{"compound": "dehydrated amorphous SiO2 with strained, exposed Si sites and 1.4 free OH/nm²", "system": "O atom (bonded to C and Si, and to Si of the surface) of intact adsorbed SiMe3(OEt), coverage 0.69 per nm²", "method": "r2SCAN+rVV10", "remark": "one small patch, and a learned potential made the glass; the surface is metastable, as it has a lower form", "bonded O–C distance [Å]": 1.49, "bonded O–Si distance [Å]": 1.75, "adsorbate–surface O–Si bond length [Å]": 1.81, "height above the topmost non-hydrogen atom of the adsorbate-free surface [Å]": 0.1}